Simulation summary

C18H15BrF3NO (space group P1) was studied in r2SCAN+rVV10, where its hole mass (at 15° from the normal to the bc plane) equals 2.8 m_e and its hole mass (at 15° from c) equals 6.1 m_e.
Na2ZnGe2S6 (space group Cc) was studied in r²SCAN, where its hole mass (at 8° from the normal to the ab plane) equals 1.5 m_e, its hole mass (along b) equals 1.8 m_e and its hole mass (at 8° from a) equals 3.6 m_e.
C5H8BF3N2 (space group P21/m) was studied in r2SCAN+rVV10, where its hole mass (along b) equals 1.1 m_e and its hole mass (at 2° from a) equals 34 m_e.
Within r2SCAN+rVV10, Rb3Ac3PuS8 (space group R-3m) is found to have a hole mass (in the ab plane) of 1.1 m_e and a hole mass (along c) of 11 m_e.
C6H16FeN2O6P2 (space group P-1) was studied in r2SCAN+rVV10, where its hole mass (at 7° from a) equals 13 m_e and its hole mass (at 14° from the normal to the ac plane) equals 28 m_e.
Within r2SCAN+rVV10, Cs2TiSe3 (space group C2/m) is found to have a hole mass (at 12° from a) of 2.9 m_e, a hole mass (at 12° from the normal to the ab plane) of 7.8 m_e and a hole mass (along b) of 11 m_e.
Within r2SCAN+U, ZnFeGeO4 (space group P4122) is found to have a hole mass (in the ab plane) of 30 m_e.
Within r2SCAN+rVV10, Y5GaS9 (space group P-1) is found to have a hole mass (at 15° from the normal to the ac plane) of 0.72 m_e, a hole mass (at 15° from [101]) of 2.4 m_e and a hole mass (at 20° from [10−1]) of 5.2 m_e.
Within r²SCAN, NaLiRhF5 (space group C2/c) is found to have a hole mass (along c) of 1.8 m_e.
BaBiO(AsO4) (space group P-1) was studied in r²SCAN, where its hole mass (at 14° from [01−1]) equals 1.5 m_e, its hole mass (at 2° from [011]) equals 2.1 m_e and its hole mass (at 14° from the normal to the bc plane) equals 8.2 m_e.
Al9CrO12(BO3)2 (space group P1) was studied in r2SCAN+U, where its hole mass (at 12° from [101]) equals 5.8 m_e and its hole mass (at 9° from [10−1]) equals 18 m_e.
Within r2SCAN+rVV10, Sr5Sn2Te2 (space group Cmce) is found to have a hole mass (along c) of 0.63 m_e, a hole mass (along b) of 0.69 m_e and a hole mass (along a) of 28 m_e.
Within r²SCAN, Sr6CaSn(BO3)6 (space group R-3) is found to have a hole mass (in the ab plane) of 16 m_e and a hole mass (along c) of 35 m_e.
Within r²SCAN, RbLiZnH4 (space group P21/m) is found to have a hole mass (along b) of 1.8 m_e, a hole mass (at 13° from [10−1]) of 7.6 m_e and a hole mass (at 13° from [101]) of 12 m_e.
Ag2Cr2VS6 (space group C2/m) was studied in r²SCAN, where its hole mass (along b) equals 1.8 m_e, its hole mass (at 13° from c) equals 2.2 m_e and its hole mass (at 13° from the normal to the bc plane) equals 4.6 m_e.
Rb2Ce2S5 (space group Cmce) was studied in r2SCAN+rVV10, where its hole mass (along c) equals 1.1 m_e and its hole mass (along b) equals 1.2 m_e.